Calculated properties

Crystal & System & Method & Remark & Result \\
\hline
methylated amorphous SiO2 (a model of SiOCH), with 2.8 Si-CH3 and 1.4 OH per nm² & reaction [C4H9O3P]H* + Hf(NMe2)4 → [C4H9O3P]Hf(NMe2)3* + HNMe2 (Hf(NMe2)4 = tetrakis(dimethylamido)hafnium) at a full inhibitor layer of butylphosphonic acid (bound by BuPO3H2 + OH* → PC4H10O3* + H2O; 0.7 per nm²), 1.45 nm² cell & rev-vdW-DF2//r2SCAN+rVV10 & not checked against measurements; one patch of a glass that a learned potential made; the slab may have a lower form & reaction energy (from the separated reactants to the adsorbed products) -2.36 eV; reaction energy (from the separated reactants to the separated products) -1.61 eV \\
a-InGaZnO4 at a low density of 4.75 g/cm³ & In atom (neighbours O at 2.05, 2.12, 2.13 and 2.42 Å; nearest metal Zn at 2.83 Å; 2.08 Å from the defect) with the most spin in its sphere at an O vacancy (charge +1; the missing O was bonded to 1 In, 1 Ga and 1 Zn; nearest metals Zn at 1.9 Å, In at 2.1 Å, Ga at 2.1 Å, Ga at 3.1 Å and Zn at 3.7 Å) & r²SCAN & not checked against measurements; a learned potential made the glass; this method's Ga and In couplings were 30 to 70% too small in two measured radicals; the isotropic part lacks core polarization; this form is never the stable one in HSE06 & isotropic ¹¹⁵In hyperfine coupling 4721 MHz; principal ¹¹⁵In hyperfine value (smallest in size) 4626 MHz; principal ¹¹⁵In hyperfine value (middle in size) 4630 MHz; principal ¹¹⁵In hyperfine value (largest in size) 4908 MHz \\